Calculated properties

When Mo1 Se8 Sn3 (No. 25) is calculated with PET-OMat-S (machine-learned potential) (remark: doubtful: it includes the strain energy of another functional's geometry), the formation enthalpy is -0.17 eV/atom.
When Mo2Pt4NiSi5 (Pm) is calculated with PET-OMat-S (machine-learned potential), the formation enthalpy is -0.47 eV/atom.
We ran PBEsol+D3 on Al4 Ga1 Sb5 (No. 44) (remark: doubtful: it includes the strain energy of another functional's geometry) and found that its formation enthalpy is -0.11 eV/atom.
When L12 Fe3Ga (Pm-3m) is calculated with AM05 (remark: doubtful: it includes the strain energy of another functional's geometry), the formation enthalpy is -0.15 eV/atom.